At the DFT-PBEsol level, a neutral missing Mo atom in MoNbP3Ta (No. 8) (36-atom supercell) shows an average DOS within approximately ±0.4 eV of the Fermi level of 0.359 states/eV per atom.
At the DFT-r2SCAN level, Cu2HgS2Se2Sn (No. 5) shows a cell parameter a of 12.55 Å, a b-axis length of 5.720 Å and a c-axis length of 5.732 Å.
At the WC level, a substitutional Pt impurity at the Ag site in Ag2CdSe4Si (No. 121) (site fraction 1/8) shows a calculated energy separation between the highest filled and lowest empty states of 0.000 eV.
At the DFT-HSE06 level, CoGa3Ti2 (No. 194) shows an average DOS within approximately ±0.4 eV of the Fermi level of 0.290 states/eV per atom, a spin polarization around the Fermi energy of -4.10 % and a largest local magnetic moment (spin contribution) of 1.624 μ_B.